DFT results

1. Au2 Ir1 La4 Pt1 (P2/m, #10): DFT-r2SCAN DOS(EF) 0.54 per eV per atom